DFT results

Crystal & Functional & Remark & Result \\
\hline
I-4 ZnAl2Te4(100) on I-42m Cu2CdSiTe4(001) & r2SCAN+rVV10 & - & separation work 0.290 J/m2; shortest film–substrate distance 2.60 Å; interfacial dipole energy -0.573 eV \\
cubic TiN(100)/cubic ZnSe2(100) interface & r2SCAN+rVV10 & this method failed a lab check: work of separation & separation work 0.995 J/m2 \\